| crystal | space group | case | functional | result |
|---|---|---|---|---|
| ε-MoO<sub>3</sub> | - | Cd<sub>Mo</sub>, 1-in-8 replacement | r2SCAN+rVV10 | a 4.041 angstrom; lattice parameter b 3.674 angstrom; lattice parameter c 6.868 angstrom; avg. dopant–NN distance (4 neighbors) 2.192 angstrom; change in cell volume per atom 0.805 % |
| (110)-oriented tetragonal AuCu<sub>4</sub> surface | I4/m, tetragonal | 4.1 Å thick film | LDA | DOS within ~0.2 eV of E<sub>F</sub> 0.267 states/eV per atom |
| orthorhombic GaAl<sub>2</sub>B<sub>2</sub>P<sub>3</sub>N<sub>2</sub> | Imm2, orthorhombic | - | PET-MAD-S 1.6 (machine-learned potential) | E<sub>form</sub> -0.26 eV/atom |
| InRhBr6 | C2 | - | sX-LDA | calculated band gap 2.92 eV |
| (10-10)-oriented trigonal ZrNb<sub>2</sub>CN<sub>2</sub> surface | P-3m1, trigonal | 5.5 Å thick film | r²SCAN | WF 4.16 eV |
| tetragonal MgPtAl<sub>5</sub> | P4/mmm, tetragonal | Ga<sub>Al</sub> (11-fold site), 1-in-20 replacement | r²SCAN | a 4.219 angstrom; lattice parameter c 6.788 angstrom; avg. dopant–NN distance (11 neighbors) 2.858 angstrom; change in cell volume per atom 0.024 % |
| rhombohedral CrB<sub>2</sub> | R-3m, rhombohedral | - | GGA-PBEsol | DOS within ~0.2 eV of E<sub>F</sub> 0.405 states/eV per atom |
| SnSTe | Pmc21 | - | HSE06+D3(BJ) | calculated band gap 0.00 eV |